DFT results

compound	symmetry	system	functional	calculated band gap [eV]
Rb2GeClBr5	I4mm	+2.4% biaxial strain in the (001) plane, other dimensions held	hybrid DFT (HSE06)	2.29